First-principles data

isolated In⁰–Te⁰ atom pair, different orbitals for different spins, lowest state found by scalar-relativistic r2SCAN -> twice the total spin projection (2S_z) at 0.8 Å 3, twice the total spin projection (2S_z) at 0.9 Å 1, twice the total spin projection (2S_z) at 1 Å 1, twice the total spin projection (2S_z) at 1.1 Å 1, twice the total spin projection (2S_z) at 1.2 Å 1, twice the total spin projection (2S_z) at 1.3 Å 1